Computed values

Ta2N (P-31m), Cl migration by the interstitial mechanism, at rest Cl takes a site of N and pushes that atom out, in the fastest direction, within the (001) plane, under 1 bar each of HCl and H2, as if the solution stayed dilute and no compound formed by RPBE + harmonic transition-state theory on rescaled r2SCAN geometries and vibrations (remark: not checked against measurements; the lowest interstitial has a host atom off its site, which may take a high barrier to reach; the small cell strains the saddle, raising its energy; reaching this path from the most stable site may cost more) -> log₁₀ of the permeability Φ (atoms m⁻¹ s⁻¹) at 100 °C -80.3, log₁₀ of the permeability Φ (atoms m⁻¹ s⁻¹) at 400 °C -37.3, log₁₀ of the permeability Φ (atoms m⁻¹ s⁻¹) at 800 °C -17.2
CuAl2 (I4/mcm), C migration by the interstitial mechanism, in the fastest direction, along [001], under 1 bar each of CH4 and H2, as if the solution stayed dilute and no compound formed by r2SCAN+rVV10 + harmonic transition-state theory on rescaled r2SCAN geometries and vibrations (remark: not checked against measurements) -> log₁₀ of the permeability Φ (atoms m⁻¹ s⁻¹) at 100 °C -10.0, log₁₀ of the permeability Φ (atoms m⁻¹ s⁻¹) at 400 °C 7.0, log₁₀ of the permeability Φ (atoms m⁻¹ s⁻¹) at 800 °C 15.1